Computed values

- Y3Se2S2(001) slab [C2/m], d_slab = 20.4 Å: BEEF-vdW (remark: doubtful: it includes the strain energy of another functional's geometry) γ_surf 0.5 J/m²
- Y3RhGa3Si2(10-10) slab [P-62m], d_slab = 17.7 Å: PET-OMat-S (machine-learned potential) γ_surf 1.1 J/m²
- IrGe2(110) slab [Fm-3m], d_slab = 4.2 Å: DFT-r2SCAN γ_surf 1.1 J/m²
- Na3SbCo2O6(010) slab [C2/m], d_slab = 4.5 Å: HISS (remark: doubtful: it includes the strain energy of another functional's geometry) γ_surf 1.1 J/m²